Computed values

r2SCAN meta-GGA run on monoclinic BaCuInP2 in C2/m finished: electron density-of-states effective mass = 0.59 m_0, conduction-band effective DOS at 300 K = 1.1e+19 cm⁻³, ΔE to next CB = 0.13 eV, hole effective mass = 0.60 m_0, density-of-states mass md* for holes = 1.2 m_0, VB effective density of states at 300 K = 3.5e+19 cm⁻³
r2SCAN+rVV10 run on triclinic C22H16N6O10Zn in P-1 finished: electron density-of-states effective mass = 6.0 m_0, conduction-band effective DOS at 300 K = 3.7e+20 cm⁻³, ΔE to next CB = 0.04 eV, density-of-states mass md* for holes = 18 m_0, VB effective density of states at 300 K = 1.9e+21 cm⁻³, ΔE(VB1–VB2) = 0.00 eV
r2SCAN+U run on orthorhombic LaFeO3 in Pnma finished: electron density-of-states effective mass = 13 m_0, conduction-band effective DOS at 300 K = 1.2e+21 cm⁻³, energy distance to the next-lowest conduction band with the same spin orientation = 0.00 eV, hole effective mass = 1.2 m_0, density-of-states mass md* for holes = 1.6 m_0, VB effective density of states at 300 K = 5e+19 cm⁻³
r2SCAN+rVV10 run on Tl2Sn2S5 in C2/c finished: electron density-of-states effective mass = 1.7 m_0, conduction-band effective DOS at 300 K = 5.6e+19 cm⁻³, ΔE to next CB = 0.17 eV, hole effective mass = 1.0 m_0, density-of-states mass md* for holes = 2.9 m_0, VB effective density of states at 300 K = 1.2e+20 cm⁻³
r2SCAN+rVV10 run on trigonal RbMgInCl6 in P312 finished: electron density-of-states effective mass = 0.82 m_0, conduction-band effective DOS at 300 K = 1.9e+19 cm⁻³, ΔE to next CB = 2.35 eV, hole effective mass = 6.7 m_0, density-of-states mass md* for holes = 22 m_0, VB effective density of states at 300 K = 2.5e+21 cm⁻³
r2SCAN+rVV10 run on monoclinic K2MgPu2Se6 in C2/m finished: electron density-of-states effective mass = 13 m_0, conduction-band effective DOS at 300 K = 1.2e+21 cm⁻³, energy distance to the next-lowest conduction band with the same spin orientation = 0.00 eV, energy offset to the CBM of the other spin channel = 1.39 eV, hole effective mass = 2.9 m_0, density-of-states mass md* for holes = 2.2 m_0
r2SCAN meta-GGA run on hexagonal Y3AlTiS7 in P63 finished: electron density-of-states effective mass = 5.3 m_0, conduction-band effective DOS at 300 K = 3.1e+20 cm⁻³, energy distance to the next-lowest conduction band with the same spin orientation = 0.34 eV, hole effective mass = 1.0 m_0, density-of-states mass md* for holes = 5.1 m_0, VB effective density of states at 300 K = 2.8e+20 cm⁻³
r2SCAN meta-GGA run on orthorhombic Ag4BrClF2 in Pmmn finished: electron density-of-states effective mass = 0.42 m_0, conduction-band effective DOS at 300 K = 6.9e+18 cm⁻³, ΔE to next CB = 1.53 eV, hole effective mass = 1.4 m_0, density-of-states mass md* for holes = 6.1 m_0, VB effective density of states at 300 K = 3.8e+20 cm⁻³
r2SCAN+rVV10 run on C12H34N2Nd2O26P4 in P-1 finished: electron density-of-states effective mass = 19 m_0, conduction-band effective DOS at 300 K = 2e+21 cm⁻³, ΔE to next CB = 0.04 eV, density-of-states mass md* for holes = 15 m_0, VB effective density of states at 300 K = 1.4e+21 cm⁻³, ΔE(VB1–VB2) = 0.04 eV
r2SCAN+U run on Sr6NiRu2O12 in C2/m finished: electron density-of-states effective mass = 20 m_0, conduction-band effective DOS at 300 K = 2.2e+21 cm⁻³, energy distance to the next-lowest conduction band with the same spin orientation = 0.00 eV, hole effective mass = 7.1 m_0, density-of-states mass md* for holes = 6.0 m_0, VB effective density of states at 300 K = 3.7e+20 cm⁻³
r2SCAN+U run on rhombohedral Mg3Ni3MnO8 in R-3m finished: electron density-of-states effective mass = 1.4 m_0, conduction-band effective DOS at 300 K = 4.1e+19 cm⁻³, energy distance to the next-lowest conduction band with the same spin orientation = 0.72 eV, energy offset to the CBM of the other spin channel = 0.96 eV, hole effective mass = 2.9 m_0, density-of-states mass md* for holes = 3.9 m_0
r2SCAN meta-GGA run on orthorhombic YPO4 in Cmcm finished: electron density-of-states effective mass = 11 m_0, conduction-band effective DOS at 300 K = 8.7e+20 cm⁻³, ΔE to next CB = 0.00 eV, hole effective mass = 2.8 m_0, density-of-states mass md* for holes = 4.1 m_0, VB effective density of states at 300 K = 2.1e+20 cm⁻³
r2SCAN meta-GGA run on rhombohedral CaRuF6 in R-3 finished: electron density-of-states effective mass = 14 m_0, conduction-band effective DOS at 300 K = 1.3e+21 cm⁻³, energy distance to the next-lowest conduction band with the same spin orientation = 0.00 eV, energy offset to the CBM of the other spin channel = 1.81 eV, hole effective mass = 14 m_0, density-of-states mass md* for holes = 8.1 m_0
r2SCAN meta-GGA run on cubic CuAl5S8 in F-43m finished: electron density-of-states effective mass = 1.1 m_0, conduction-band effective DOS at 300 K = 3e+19 cm⁻³, ΔE to next CB = 0.00 eV, hole effective mass = 1.7 m_0, density-of-states mass md* for holes = 8.6 m_0, VB effective density of states at 300 K = 6.3e+20 cm⁻³
r2SCAN meta-GGA run on monoclinic Cs3Ag(PO4)2 in C2/m finished: electron density-of-states effective mass = 7.2 m_0, conduction-band effective DOS at 300 K = 4.8e+20 cm⁻³, ΔE to next CB = 4.97 eV, hole effective mass = 7.2 m_0, density-of-states mass md* for holes = 16 m_0, VB effective density of states at 300 K = 1.6e+21 cm⁻³
r2SCAN meta-GGA run on monoclinic Na2LaBiO4 in P2/m finished: electron density-of-states effective mass = 0.55 m_0, conduction-band effective DOS at 300 K = 1e+19 cm⁻³, ΔE to next CB = 1.56 eV, hole effective mass = 1.2 m_0, density-of-states mass md* for holes = 1.7 m_0, VB effective density of states at 300 K = 5.8e+19 cm⁻³